First-principles data

Crystal, Symmetry, Case, Functional, Remark, Result
Co2 Fe1, C2/m, "(110) surface, 3.4 Å film", PBEsol+DMFT, -, calculated band gap Eg 0.00 eV
Co3 Ir3 Mo2, P-6m2, "Re_{Mo} (site 1 of 2), 1 in 6", r2SCAN+rVV10, -, N(E) within ~0.4 eV of EF 0.599 states/eV per atom; spin polarisation of the electronic states near the Fermi level -3.05 %; total spin magnetic moment of the cell 11.31 μB; maximum atom-resolved spin moment 1.492 μB
B1 O3 Sb1, P-1, "two-dimensional crystal, 1 layer", HSE03, -, E_vac − E_VBM 6.51 eV
Cd2 Hg1 S1 Se2, I-4m2, "(100) surface, 4.3 Å film", GGA-PBEsol, -, E_vac − E_VBM 5.47 eV
Cu3 Sc1 Y2, P4/mmm, -, MACE-MPA-0 (machine-learned potential), -, E_f -0.25 eV/atom
δ-WN, -, -, HSE12s, -, N(E) within ~0.4 eV of EF 0.431 states/eV per atom
Cl3 Pu1, P63/m, "(0001) surface, 6.2 Å film", LDA+U+SOC, doubtful: it includes the strain energy of another functional's geometry, surface energy γ 0.73 J/m^2
Y4Co3Ga, Pmm2, -, HSE, -, magnetic moment 0.30 μB/atom
Mo2 S3 Se3 Ta1, Cm, -, r2SCAN+D3(BJ), -, lattice parameter along the a axis 12.63 Å; length of lattice vector b 3.300 Å; c-axis lattice parameter 9.796 Å; density ρ 6.656 g/cm^3; mean NN distance 2.460 Å; interaxial angle β in the conventional cell 120.4 °
Ti2Ni3, Cmcm, "Pt substituting for Ni (next to 7 Ni and 5 Ti), 16.7% Pt", GGA-PBEsol, -, N(E) within ~0.4 eV of EF 0.812 states/eV per atom
InNH5OF4, P-1, "neutral H vacancy (site 2 of 5), 24-atom cell", GW (G₀W₀@r2SCAN), -, calculated energy gap between occupied and unoccupied states 5.491 eV
Ag1 Cu4 F8, C2/m, "neutral Vac_{F} (site 1 of 3), 26-atom cell, from the pure elements", LDA, doubtful: it includes the strain energy of another functional's geometry, formation enthalpy 3.40 eV
Au1 K1 Rb1 Sb1, Amm2, "Te_{Sb} (10-fold site), 1 in 8", HSE, -, ΔE_sub 0.04 eV
Al1 Ta1 Ti1 W1, F-43m, "Nb_{Ti}, 1 in 8", HSE, doubtful, N(E) within ~0.4 eV of EF 0.553 states/eV per atom
Ag1 Pd2 Ti2, -, "film with its surfaces parallel to the (100) planes, about 15 Å thick (on the ordered crystal's own axes), with Au for the outermost Pd", r²SCAN, -, N(E) within ~0.2 eV of EF 0.817 states/eV per atom; spin polarisation of the electronic states near the Fermi level 15.24 %; maximum atom-resolved spin moment 1.374 μB
SrCl4, P-1, "Te substituting for Cl (site 3 of 4), 1 in 24", TM, doubtful, calculated width of the largest electronic gap close to EF 0.921 eV
Ga1 Y3 Zn2, P-3m1, "(11-20) surface, 10.0 Å film", r²SCAN, -, mean NN distance 3.028 Å; z_max − z_min of the slab's atomic positions 7.681 Å; minimum atomic pair distance r_min 3.002 Å
C3 Ge1 Si4 Sn2, Cm, -, GGA-PBEsol, -, average volume per atom 15.3 Å³/atom
TaRuCoGa, F-43m, -, r²SCAN, -, elastic tensor component C12 194.9 GPa; elastic tensor component C44 122.5 GPa; maximum atom-resolved spin moment 1.145 μB; νH 0.332; longitudinal sound speed in the polycrystalline material 5.301 km/s; aggregate shear-wave velocity VS 2.656 km/s
Se4 Si1 Sn2, Cm, -, HSE, -, hole eff. mass (directional harmonic avg.) 0.239 mₑ
Ba8 Bi5 Se1, I-4, "neutral Vac_{Bi} (site 2 of 2), 28-atom cell, from the pure elements", LDA, doubtful: it includes the strain energy of another functional's geometry, formation enthalpy 1.50 eV
Ni2 P2 Sr1, I4/mmm, "(100) surface, 3.9 Å film", HISS, -, E_vac − E_VBM 5.17 eV
As1 Au1 N2 Ti4, P-6m2, "(11-20) surface, 7.7 Å film", GGA-PBEsol, -, surface energy γ 1.99 J/m^2
B2 In1 O6 Sr1, R-3, "Si_{B}, 1 in 8", r²SCAN, -, N(E) within ~0.4 eV of EF 0.436 states/eV per atom